Simulation summary

Ge5As2Te8 (P-3m1), neutral Ge vacancy defect, Ge-rich conditions by r2SCAN+rVV10 -> defect formation enthalpy ΔHf -0.38 eV
LaBiO3 (R3c), Pb on La's site by the study of a defect in DD-RSH-CAM (with r2SCAN's lattice and size correction) -> DD-RSH-CAM donor transition level below the conduction band minimum 3.08 eV, defect acceptor ionization energy EA − EV from DD-RSH-CAM 2.23 eV, DD-RSH-CAM depth of the defect's deepest level from the nearer band edge 2.23 eV
NiPtGe2 (P21/m), (011) surface by the study of adsorption in the RPA (on RPBE's orbitals and structures) -> E(top) − E(best other site) for H in the RPA -0.31 eV
D019 Fe3Ga (P63/mmc) by PBEsol -> ΔHf -0.10 eV/atom
Ti3Sm2Na2O10(001) slab (I4/mmm) by the study of adsorption in HSE06 (starting from r2SCAN's structures) -> E_ads of OH (HSE06) 2.35 eV
Al8CoBe8Si7N24 (P1) by r2SCAN -> density ρ 3.34 g/cm^3, energy relative to competing phases 87 meV atom⁻¹, E_coh 5.72 eV/atom
V4SrK2O12 (P4/nbm) by r2SCAN+U -> ΔHf -2.57 eV/atom
TaHfN (P4/nmm), nonmagnetic calculation by r2SCAN -> ΔHf -1.23 eV/atom
Ni2Co (Immm), Cu interstitial by r2SCAN -> net cell magnetic moment change ΔM for one added Cu atom 0.41 Bohr magnetons
Ag5Pd6Sb (Immm) by r2SCAN -> density ρ 10.98 g/cm^3, energy relative to competing phases -2 meV atom⁻¹, E_coh 3.65 eV/atom, total DOS at the Fermi energy 0.26 per eV per atom
BiRhLa3(001) slab (Pnma) by r2SCAN+rVV10 -> work function Φ 2.47 eV
Pd7Ge (Fm-3m) by r2SCAN -> bulk modulus B 182 GPa